[r2SCAN+rVV10] undercoordinated O with one Hf neighbor near the interface of amorphous HfO2 on monolayer MoS2, 1.4 Å into the amorphous HfO2 from interface 1, total charge 0, reaction: O-H + H′2 → O-H′ + HH′ (remark: one path at one site in one model; not checked against measurements): E_rel of the initial state (ref. charge-neutral passivated site alone and free H2) = 0.27 eV, E_final − [E(isolated neutral passivated site) + E(H2, gas)] = 0.27 eV
[HISS] monoclinic HfO2, defect pair of a substitutional S impurity at the O site and an O vacancy, O sites with 3 Hf ligands, mean bond length 2.08 Å, and 3 Hf ligands, mean bond length 2.08 Å, net spin moment 1 μB when the charge is +3 and 0 μB when it is +2, metastable geometry at charge +3 (remark: it has rearranged away from the named sites; one charge is never the lowest (negative U); this method missed its lab check): (+3/+2) triple donor level above the valence band = 1.18 eV, (+3/+2) triple donor level below the conduction band = 5.40 eV
[rev-vdW-DF2] pristine Co(0001) slab, band of the Co-C stretch of CH bonded to two C and Co (mixed with the motion of the slab's own bonds; one mode per cell) at the reacting site after the step aniline → NHPh* + H* (aniline dissociates at a bond to H), computational cell 0.8 nm² in area (remark: such values missed their lab check in r2SCAN+rVV10; the product may have lower forms): vibrational frequency in the harmonic approximation = 301 cm^-1
[LDA on r2SCAN+rVV10 geometries] orthorhombic (Pca2_1) Hf0.5Zr0.5O2(001) ferroelectric capacitor with O-terminated IrO2(100) electrodes at zero bias, 8 cation planes thick, ordered alloy, rutile IrO2 strained to fit the film, abrupt single-domain model, polarization counted from cubic fluorite, with 1 O removed for each outermost cation at its top interface, polarized toward the top interface (remark: the same calculation in HSE06 missed its lab check; some inner layers became tetragonal or distorted; an electrode reconstructed): EC − EF at the interface that the polarisation points away from = 3.06 eV, Schottky barrier for electrons ΦBn (P toward the contact) = 1.31 eV, hole Schottky barrier height with polarization pointing away from the interface = 0.93 eV, hole barrier Φh at the interface with positive bound polarization charge = 2.67 eV
[LAK on r2SCAN geometries] amorphous In-Ga-Zn oxide (In:Ga:Zn = 1:3:6), Zn atom (bonded to 4 O at 1.86 to 2.21 Å), defect-free, quenched sample 7 (remark: such values missed their lab check; a learned potential made the glass): ⁶⁷Zn NQCC (C_Q) = 33.8 MHz
[r2SCAN+rVV10 on rescaled rev-vdW-DF2 geometries] outward diffusion of B at the Si-terminated tetragonal WSi2(112) surface, 1.2 B atoms/nm², from its most stable site up to 2.15 Å deep to that on the surface (remark: not checked against measurements): overall barrier height excluding zero-point energy = 0.86 eV
[harmonic transition-state theory on rev-vdW-DF2] the reaction Ta(Cp)* → Ta* + (Cp)* on Si-terminated TaSi2(10-12) precovered with 15.7 Si per nm², 1.53 nm² cell (remark: this method missed its lab check on clean surfaces' barriers; the surface itself rearranges; the layer rearranges into a lower form than its reference; an adsorbed state may be short-lived; the layer has a lower arrangement that the search missed; the layer is metastable; DFT didn't follow the whole path): log10 of the backward rate constant in site⁻¹ s⁻¹ at 300 °C and unit coverages = -5.3
[PBEsol ΔSCF on r2SCAN geometries] β-Si3N4, defect pair of a substitutional C impurity at the Si site and a substitutional Ti impurity at the Si site, charge 0, atom: C with 4 N at 1.47 to 1.55 Å, part of the defect (remark: such values missed their lab check): C 1s XPS chemical shift vs. C on the Si site (q = 0) = -0.15 eV
[B3LYP-D4/C-PCM] the third intermediate in the aqueous cleavage of the Ta-O bond of TaO(OH)2-OTaO(OH)2 (a cluster model of Ta2O5) by HF2⁻, 4 further explicit waters, etchant at 1 mol/L, a path on which the metal first binds the new group; at this point: with the bond whole and a new group other than water on the metal: Ta–O distance to the leaving group = 2.099 Å
[HSE06 on r2SCAN+rVV10 geometries] vacancy-compensated Ba-doped ZrO2 in the antipolar Pbca structure, 6.25% Ba on cation sites, 3.12% V_O on O sites, Zr30Ba2O62 SQS supercell, one configuration, matched to the polar phase's (111) plane at +2% biaxial strain, own lowest-energy orientation (remark: not checked against measurements; the polar phase is strongly distorted): HOMO offset relative to the polar Pca2_1 film, with levels aligned at the anions = -0.18 eV, ΔE_CBM vs polar Pca21 film (anion alignment) = -0.12 eV
[LAK on r2SCAN geometries] AlSb (space group F-43m) doped with 2.7×10²⁰ cm⁻³ Zn occupying 1.56% of the Al sublattice, neutral dopant repeated periodically, cell clamped at the dopant-free r2SCAN+rVV10 lattice, SO coupling ignored (remark: the same calculation in HSE06 missed its lab check): calculated band gap change of the undoped host at the same hole concentration in a jellium background = 0.007 eV, hole optical mass in the jellium-doped pure host at equal carrier density = 0.406 m₀, unscreened intraband plasma energy ħω_p of the undoped host cell charged with an equal number of holes in jellium = 0.954 eV
[r²SCAN] V2AlC (P63/mmc, no. 194), MAX-phase structure under uniaxial tensile stress along [10-10], lateral and shear stresses relaxed to zero: tensile stress (true) at 15% extension = 27.9 GPa, tensile stress (true) at 17.5% extension = 29.5 GPa, tensile stress (true) at 20% extension = 30.3 GPa, tensile stress (true) at 22.5% extension = 31.2 GPa, tensile stress (true) at 25% extension = 31.5 GPa, tensile stress (true) at 27.5% extension = 31.6 GPa